The Ge_Si–B_C center in 4H-carborundum (space group #186) (4H polytype, charge +1, spin 1, on the hexagonal site of Si and the quasi-cubic site of C, about C1 symmetry, nucleus: C with 3 Si at 1.88 to 1.89 Å and 1 Ge at 1.96 Å, 3.18 Å from the atom with the most spin) was studied in r2SCAN on HSE06 geometries (remark: the ground state is unsure), where its net spin on the atom (in its Voronoi cell) equals 0.115 electrons.